According to rev-vdW-DF2, C in place of one Pd atom in the top plane of the Pd(111) surface (C relaxes off the site) has a Δz of C from the topmost clean-surface atoms (positive outward) of -1.02 angstrom, a shift of C from its lattice site of 1.98 angstrom, a nearest-neighbor C–Pd distance of 1.97 angstrom, a Bader net atomic charge Q(C) of -0.24 e and a maximal displacement magnitude among host atoms of 0.14 angstrom.